r²SCAN run on Ba4Zr2HfPbO12 [I4/mmm] finished: volume per atom = 15.0 Å3/atom
LDA run on Bi2Sb2STe5 [P1] finished: volume per atom = 30.3 Å3/atom
HSE06 run on fluorite CdF2, neutral F_i defect, supercell size: 24 atoms finished: calculated largest gap near EF = 3.812 eV, calculated HOMO-LUMO energy gap ΔEHL = 1.018 eV, net spin magnetization integrated over the cell = 1 μ_B, max. atomic spin moment ms = 0.649 μ_B [measured: undoped CdF2 (cubic fluorite, Fm-3m): band gap = 8.0 eV]
RPBE run on rutile SnO2 [P42/mnm], (100) surface, 4.8 Å film finished: ionization energy = 7.75 eV [measured: SnO2 (P42/mnm): ionisation energy = 7.9 eV]
LDA run on Ge1 O3 Ti1 [R-3], nanosheet, 1 monolayer finished: cleavage energy = 0.28 J/m^2
PBEsol run on ordered Si0.5Sn0.375Ge0.125 [Pm] finished: E_mix (ref. SiSn and SiGe, both R-3m) = 24.85 meV per atom
PBE run on (110) S2 Ti1 surface [Pca2_1], d_slab = 12.7 Å finished: electron affinity = 4.92 eV
r2SCAN+rVV10 run on BeNi [Pm-3m] finished: D(E) averaged from about 0.2 eV below to about 0.2 eV above EF = 0.464 states/eV per atom, Fermi-surface average of vF = 4.333 10⁵ m/s
PBE+D3(BJ) run on B2 Li2 Na2 O5 [P1] (remark: doubtful: it includes the strain energy of another functional's geometry) finished: enthalpy of formation = -2.23 eV atom⁻¹
r²SCAN run on Co4HfZrSi4 [C2/m], (010) surface, 5.5 Å film finished: D(E) averaged from about 0.2 eV below to about 0.2 eV above EF = 0.922 states/eV per atom
SevenNet-0 (machine-learned potential) run on TaRuO4 [Pmmm] finished: Voigt–Reuss–Hill shear modulus = 62.80 GPa, Young's modulus (Voigt–Reuss–Hill average) = 172.8 GPa, highest Γ-point phonon frequency of the simulation cell = 689.0 cm-1, Poisson's ratio from the Hill-averaged bulk and shear moduli = 0.376, speed of sound (longitudinal, polycrystalline) = 6.161 km/s, vt (polycrystal) = 2.745 km/s
HSEsol run on (010) Al1 Nb1 O4 surface [Pnc2], d_slab = 11.5 Å finished: calculated smallest direct gap = 4.541 eV